DFT results

Task: estimate the PET-MAD-S 1.6 (machine-learned potential) result for ZnBeS2 (Pmc21, no. 26).
Answer: incompressibility 84 GPa